Computed values

Q: What does r2SCAN+rVV10 give for the band of the bend of OH bonded to Mo (one mode per cell) at the reacting site before the step O-MoCl3(OH)* + H2O → O-MoCl2(OH)2* + HCl (earlier: MoCl5 binds at O-H and loses Cl as HCl, then H2O replaces the grafted group's Cl with OH, releasing HCl) on hydroxylated α-cristobalite SiO2(101) (single silanols, 4.9 OH/nm²) (slab model with a cell area of 1.6 nm²) (remark: such values missed their lab check in r2SCAN+rVV10)?
A: The harmonic vibrational wavenumber ν̃ is 1124 cm^-1 and the harmonic frequency with H replaced by D is 814 cm^-1.